DFT results

With ωB97X-D3(BJ), we obtain for the product complex of the gas-phase ligand exchange PtF6 + In(CH3)3 → Pt(CH3)F5 + In(CH3)2F (triplet) a N_α − N_β on the first reactant fragment of 0.20.
With ωB97X-D3(BJ), we obtain for the transition state of the gas-phase abstraction Al(CH3CH(CH3)O)(CH3)2 + O → Al(CH3CH(CH3)O)(CH2)(CH3) + OH (triplet path) a N_α − N_β on the first reactant fragment of 1.40.
With ωB97X-D3(BJ), we obtain for the MoH3Cl + SiH4 → MoH4 + SiH3Cl TS (ligand exchange, gas phase) (triplet path) a N_α − N_β on the first reactant fragment of 1.89.
With ωB97X-D3(BJ), we obtain for the encounter complex for gas-phase conversion of RhHCl2 and SiH4 into RhH2Cl and SiH3Cl by ligand exchange (triplet) a N_α − N_β on the first reactant fragment of 1.87.